Simulation summary

* Si (elemental silicon), Au_Si-S_Si pair, μ_tot(q = +1) = 2 μB, μ_tot(q = 0) = 1 μB: HISS (remark: the spin is unsure) ΔQ (+1/0) 2.50 amu^½ Å, maximum atomic displacement between charge states +1 and 0 0.14 angstrom